[PBEsol] PdSn(11-20) slab [P63/mmc], 8.1 Å film (remark: doubtful): density of states within about 0.2 eV of the Fermi energy = 0.535 states/eV per atom
[MACE-MPA-0 (machine-learned potential)] Fe2Pt2PdNi2 [C2/m]: lowest optical-branch frequency at the BZ center (negative for an imaginary mode) = 93.91 cm⁻¹